Calculations on V<sub>2</sub>Rh<sub>9</sub>Ir [No. 123] with DFT-r2SCAN yield a plasma frequency of 4.81 eV, a rms Fermi velocity of 3.47 ×10⁵ m/s, a resistivity times mean free path of 8.45 ×10⁻¹⁶ Ω m², a lowest plasma frequency of 4.12 eV, a highest plasma frequency of 5.11 eV and a resistivity times mean free path along best axis of 7.51 ×10⁻¹⁶ Ω m².
With DFT-r2SCAN, we obtain for Y<sub>2</sub>AlSi [No. 38] a plasma frequency of 2.39 eV, a rms Fermi velocity of 3.97 ×10⁵ m/s, a resistivity times mean free path of 36.4 ×10⁻¹⁶ Ω m², a lowest plasma frequency of 0.98 eV, a highest plasma frequency of 3.84 eV and a resistivity times mean free path along best axis of 14.6 ×10⁻¹⁶ Ω m².